r2SCAN+rVV10 run on LiRhAl2 [Fm-3m], (1 1 1)-oriented surface finished: work function = 3.39 eV
r²SCAN run on Ag2HgSnTeSe3 [Cm], (0 0 1)-oriented surface finished: surface energy = 0.21 J/m2
band alignment (HSE06, as a correction to r2SCAN) run on olivine cadmium orthogermanate, (1 0 0)-oriented surface, against: water finished: margin for making hydrogen at pH 7 by HSE06 = -0.04 eV, margin for making oxygen at pH 7 by HSE06 = 1.63 eV, limiting margin for splitting neutral water by HSE06 = -0.04 eV
r2SCAN+D4 run on ordered GeTe0.75Se0.25 [P-1] finished: volume = 27.6 Å³/atom
an optimally tuned hybrid (PBE-based, with a spin-orbit correction) run on thortveitite-type cadmium pyroarsenate finished: computed excess of the least direct gap over the band gap, by the optimally tuned hybrid = 0.51 eV
r²SCAN run on LaIr5Si2 [Immm], (112) surface finished: work function = 4.18 eV
optB86b-vdW run on Pb4GeTe5 [R-3m] finished: magnetic moment = 0.00 μB/atom
r²SCAN run on InB3O6 [R3], (02-21) surface finished: surface energy = 0.82 J/m2
r²SCAN run on 2H-copper aluminum oxide finished: density = 5.14 g/cm³, energy above competing phases = -27 meV/atom, cohesive energy = 5.58 eV/atom [experimental value: CuAlO2 (rhombohedral, R-3m): density 5.104 g/cm³ (X-ray)]
r²SCAN run on MnIrO4 [I4_1md] (remark: the crystal is unstable) finished: energy to give off O2 = 2.74 eV per molecule
r2SCAN+rVV10 run on AgGe2Sb3 [Cc] finished: volume = 29.4 Å³/atom
r²SCAN run on Ba2Lu2O5 [Ima2], (0 1 1)-oriented surface (remark: may be polar) finished: surface energy = 1.10 J/m2
r²SCAN run on Mg15RuSi16O48 [Cm], (1 1 0)-oriented surface (remark: may be polar) finished: surface energy = 1.31 J/m2
OFR2 run on Zr4CN3 [R-3m] finished: density = 7.12 g/cm³, states at Fermi level = 0.30 per eV per atom
r2SCAN+U+rVV10 run on YVO3 [Pnma] finished: formation energy = -3.30 eV/atom
HSE run on Y4PtTe [Pnma] finished: computed band gap = 0.00 eV
the study of a defect (r2SCAN+rVV10, against HSE06's band edges) run on MgBeTe2 [I-42d], interstitial Li finished: defect's formation energy in mid-gap, under the growth that favours it = 0.98 eV, interstitial's formation energy in mid-gap, from its element = -0.32 eV
r²SCAN run on Pb7In16SnO40 [Fmm2], (0 1 1)-oriented surface finished: surface energy = 1.00 J/m2
r2SCAN+rVV10, against HSE06's band edges run on ordered Mg0.8Cd0.2Se [P3m1], Li replacing Mg finished: defect's deepest level, from the nearer band edge = 0.52 eV, defect's acceptor level, above the valence-band top = 0.52 eV, defect's classical barrier to capture = 0.37 eV, peak energy of the acceptor's emission = 1.17 eV
r²SCAN run on Be8Al8MoSi7N24 [P1] finished: volume = 9.2 Å³/atom
r2SCAN+rVV10 run on MgSc2Te4 [C2/m] finished: volume = 28.8 Å³/atom
r²SCAN run on CaCoO2 [Cmcm] finished: computed least direct gap = 0.66 eV
r2SCAN, without spin-orbit coupling, over all directions run on ordered Mg0.5Zn0.5S [Pna2_1] finished: electron effective mass = 0.26 m_e
the study of adsorption in BEEF-vdW (on RPBE's structures) run on MnNi4 [I4/m], (1 2 1)-oriented surface finished: spread of the adsorption energy of O over BEEF-vdW's ensemble = 0.23 eV
r2SCAN+rVV10 run on CdSb2S4 [C2/m] finished: density = 4.27 g/cm³, energy above competing phases = 26 meV/atom, cohesive energy = 3.17 eV/atom
r²SCAN run on LiCo2S4 [Fd-3m] finished: formation energy = -0.64 eV/atom
DD-r2SCANH with spin-orbit coupling run on ordered ZnTe0.5S0.5 [Cm] finished: computed band gap = 2.35 eV [experimental value: ZnTe0.5S0.5 (alloy): band gap 2.36 eV]
r2SCAN+rVV10 run on Sc2Fe3Ru [P6_3/mmc], (0001)-oriented surface finished: surface energy = 2.58 J/m2
r2SCAN, against HSE06's band edges run on periclase (magnesium oxide), Pd replacing Mg finished: defect's donor level, below the conduction-band bottom = 4.11 eV, defect's acceptor level, above the valence-band top = 4.53 eV, defect's deepest level, from the nearer band edge = 2.43 eV
GGA-PBEsol run on Zr4N [Cmce], (0 1 0)-oriented surface finished: work function = 3.43 eV
r²SCAN run on NbFeSi2 [Pbam] finished: volume = 13.1 Å³/atom
vdW-DF-cx run on Ta2CTe2 [P-3m1], (0001)-oriented surface finished: surface energy = 0.23 J/m2